Q: What does r2SCAN on HSE06 geometries give for the S(O)-V(O) associate in monoclinic HfO2 (P21/c, #14) (charge -1, spin 1/2, on the O site with 3 Hf at a mean 2.08 Å and the O site with 3 Hf at a mean 2.08 Å, about C1 symmetry, nucleus: Hf with 7 O at 2.07 to 2.26 Å, 3.09 Å from the atom with the most spin) (remark: hardly checked against measurements for such a metal; this charge is never the stable one; the orbital term is left out, and may be large; the isotropic part lacks core polarization)?
A: The isotropic component of the ¹⁷⁷Hf hyperfine tensor is -21.3 MHz and the axial part (A∥ − A_iso)/2 of the ¹⁷⁷Hf hyperfine tensor is 5.93 MHz.